First-principles data

Within DFT (r2SCAN), an In atom (bonded to 6 O; 3.32 Å from the defect) at an O vacancy holding one H (charge -1; as H on metal; the missing O was bonded to 2 In and 2 Ga; nearest metals In at 1.9 Å, Ga at 2.1 Å, In at 2.2 Å, Ga at 2.3 Å and Ga at 3.4 Å) in amorphous In-Ga oxide (In:Ga = 2:1) (remark: not checked against measurements; a learned potential made the glass; it may ionize in a larger cell; metals trap two of the electrons, and in HSE06 such forms are almost never as stable as charge +1; includes a lasting rearrangement of the glass; without the cell's charged background, about 0.2 eV higher per unit of positive charge; with the core hole its sign may differ) is found to have an initial-state In 1s binding-energy shift (relative to its element's mean in the defect-free film) of -0.38 eV and an initial-state In 1s binding-energy shift (relative to the same atom without the defect) of -0.17 eV.

An In atom (bonded to 5 O; to 6 O without the defect; 2.41 Å from the defect) at an O vacancy (charge 0; the missing O was bonded to 2 In and 1 Ga; nearest metals Zn at 1.5 Å, Ga at 1.8 Å, In at 2.2 Å, In at 2.4 Å and In at 3.7 Å) in amorphous In-Ga-Zn oxide (In:Ga:Zn = 1:2:1) was studied in DFT (r2SCAN) (remark: not checked against measurements; a learned potential made the glass; with the core hole its sign may differ), where its initial-state In 1s binding-energy shift (relative to its element's mean in the defect-free film) equals 0.30 eV and its initial-state In 1s binding-energy shift (relative to the same atom without the defect) equals 0.42 eV.

Within DFT (r2SCAN), an In atom (bonded to 5 O; to 6 O without the defect; 2.46 Å from the defect) at an O vacancy holding one H (charge +1; as H on metal; the missing O was bonded to 4 In; nearest metals In at 2.3 Å, In at 2.4 Å, In at 2.5 Å, In at 2.5 Å and In at 3.0 Å) in a-In2O3 (remark: not checked against measurements; a learned potential made the glass; without the cell's charged background, about 0.2 eV higher per unit of positive charge; with the core hole its sign may differ) is found to have an initial-state In 1s binding-energy shift (relative to its element's mean in the defect-free film) of 0.00 eV and an initial-state In 1s binding-energy shift (relative to the same atom without the defect) of 0.49 eV.

Within DFT (r2SCAN), an In atom (bonded to 5 O; to 6 O without the defect; 2.25 Å from the defect) at an O vacancy (charge +2; the missing O was bonded to 4 In and 1 Zn; nearest metals In at 2.3 Å, In at 2.3 Å, Zn at 2.4 Å, In at 2.4 Å and In at 2.5 Å) in a-In-Zn-O (cation ratio In:Zn = 2:1) (remark: not checked against measurements; a learned potential made the glass; without the cell's charged background, about 0.2 eV higher per unit of positive charge; with the core hole its sign may differ) is found to have an initial-state In 1s binding-energy shift (relative to its element's mean in the defect-free film) of 0.04 eV and an initial-state In 1s binding-energy shift (relative to the same atom without the defect) of 0.39 eV.

An In atom (bonded to 5 O; 3.04 Å from the defect) at interstitial H (charge -1; as a hydroxyl; nearest metals Ga at 2.4 Å, Ga at 2.6 Å, In at 2.6 Å, Ga at 2.7 Å and In at 3.0 Å) in a-In-Ga-O (cation ratio In:Ga = 1:2) was studied in DFT (r2SCAN) (remark: not checked against measurements; a learned potential made the glass; metals trap two of the electrons, and in HSE06 such forms are almost never as stable as charge +1; without the cell's charged background, about 0.2 eV higher per unit of positive charge; with the core hole its sign may differ), where its initial-state In 1s binding-energy shift (relative to its element's mean in the defect-free film) equals 0.27 eV and its initial-state In 1s binding-energy shift (relative to the same atom without the defect) equals 0.21 eV.

Within DFT (r2SCAN), an In atom (bonded to 5 O and 1 H; to 5 O without the defect; 2.05 Å from the defect) at an O vacancy holding one H (charge +1; as H on metal; the missing O was bonded to 2 In and 2 Zn; nearest metals In at 1.8 Å, In at 2.1 Å, Zn at 2.4 Å, Zn at 2.7 Å and Zn at 2.9 Å) in amorphous indium gallium zinc oxide with an atomic ratio of In:Ga:Zn = 5:1:6 (remark: not checked against measurements; a learned potential made the glass; includes a lasting rearrangement of the glass; without the cell's charged background, about 0.2 eV higher per unit of positive charge; with the core hole its sign may differ) is found to have an initial-state In 1s binding-energy shift (relative to its element's mean in the defect-free film) of 0.50 eV and an initial-state In 1s binding-energy shift (relative to the same atom without the defect) of 0.34 eV.